At the DFT-r2SCAN level, tetragonal Ti₂NbRu in P4/mmm shows an interband ε2 (0.5 eV) of 67, an interband ε2 (0.75 eV) of 56, an interband ε2 (1 eV) of 40, an interband ε2 (1.25 eV) of 31, an interband ε2 (1.5 eV) of 27 and an interband ε2 (2 eV) of 24.

At the r2SCAN+rVV10 level, cubic Sr₆Bi₂NS in Fm3̄m shows an interband ε2 (0.5 eV) of 9.6, an interband ε2 (0.75 eV) of 6.3, an interband ε2 (1 eV) of 6.6, an interband ε2 (1.25 eV) of 1.9, an interband ε2 (1.5 eV) of 0.94 and an interband ε2 (2 eV) of 0.96.

At the DFT-r2SCAN level, hexagonal ScPt₃ in P6₃/mmc shows an interband ε2 (3 eV) of 23 and an interband ε2 (5 eV) of 9.8.

According to DFT-r2SCAN, orthorhombic ScZr₂ in Cmcm has an interband ε2 (0.5 eV) of 53, an interband ε2 (0.75 eV) of 45, an interband ε2 (1 eV) of 44, an interband ε2 (1.25 eV) of 31, an interband ε2 (1.5 eV) of 33 and an interband ε2 (2 eV) of 25.

At the DFT-r2SCAN level, Sr2Ni3AuSb4 in P-4m2 shows an interband ε2 (0.5 eV) of 60, an interband ε2 (0.75 eV) of 41, an interband ε2 (1 eV) of 26, an interband ε2 (1.25 eV) of 18, an interband ε2 (1.5 eV) of 13 and an interband ε2 (2 eV) of 8.5.

According to DFT-r2SCAN, orthorhombic Sc₃As in Pnma has an interband ε2 (0.5 eV) of 44, an interband ε2 (0.75 eV) of 37, an interband ε2 (1 eV) of 30, an interband ε2 (1.25 eV) of 23, an interband ε2 (1.5 eV) of 21 and an interband ε2 (2 eV) of 15.

According to DFT-r2SCAN, tetragonal YHfGe in I4/mmm has an interband ε2 (0.5 eV) of 34, an interband ε2 (0.75 eV) of 23, an interband ε2 (1 eV) of 16, an interband ε2 (1.25 eV) of 15, an interband ε2 (1.5 eV) of 16 and an interband ε2 (2 eV) of 15.

At the DFT-r2SCAN level, orthorhombic MgAg₂In₂ in Pmmn shows an interband ε2 (3 eV) of 9.3 and an interband ε2 (5 eV) of 2.1.

At the DFT-r2SCAN level, orthorhombic CaAu₂Si in Cmcm shows an interband ε2 (3 eV) of 7.9 and an interband ε2 (5 eV) of 5.8.

At the DFT-r2SCAN level, Y5Cu3 in P4/mmm shows an interband ε2 (0.5 eV) of 72, an interband ε2 (0.75 eV) of 47, an interband ε2 (1 eV) of 36, an interband ε2 (1.25 eV) of 25, an interband ε2 (1.5 eV) of 17 and an interband ε2 (2 eV) of 11.

At the DFT-r2SCAN level, rhombohedral Au₆Zn₁₂Sn in R3̄m shows an interband ε2 (0.5 eV) of 133, an interband ε2 (0.75 eV) of 97, an interband ε2 (1 eV) of 68, an interband ε2 (1.25 eV) of 51, an interband ε2 (1.5 eV) of 37 and an interband ε2 (2 eV) of 23.

At the DFT-r2SCAN level, Sc8Au2C3N3 in P-3m1 shows an interband ε2 (3 eV) of 5.2 and an interband ε2 (5 eV) of 6.5.